Simulation summary

r2SCAN meta-GGA predicts that ordered Ag2Se0.5S0.5 (P4mm, tetragonal) has an energy separation between the two highest valence bands of 0.00 eV.
r²SCAN+rVV10 predicts that Y6GaSb2 (P-62m) has a Sb 5s orbital occupancy per atom of 1.5, a Sb 5s-band center vs. E_F (occupied states) of -10.09 eV, a Sb 5p orbital occupancy per atom of 3.8 and a Sb 5p-band center vs. E_F (occupied states) of -3.35 eV.
r2SCAN meta-GGA predicts that Mg2VNi3Bi3 (Cc) has an effective hole mass 2° away from the [101] direction of 0.74 m_0, a hole effective mass along the b axis of 0.78 m_0 and an effective hole mass 2° away from the [10−1] direction of 2.9 m_0.
r2SCAN meta-GGA predicts that Ba4Pt (Pm-3m, cubic) has an imaginary part of the interband dielectric function at 3 eV of 4.8 and an imaginary part of the interband dielectric function at 5 eV of 2.1.